HSE06 hybrid DFT gives orthorhombic Sb4Sr3 (Fdd2) a computed least direct gap of 0.89 eV and a computed band gap with spin-orbit coupling of 0.60 eV.
r2SCAN meta-GGA gives the (111) surface of B19 VPt (Pmma) a work function of 4.60 eV.
r2SCAN meta-GGA gives hexagonal NiRh3(20-21) (P6_3/mmc) a surface energy of 2.28 J/m².
r2SCAN+rVV10 predicts that triclinic Bi23Se24Te24W(010) (P1) has a surface energy of 0.33 J/m².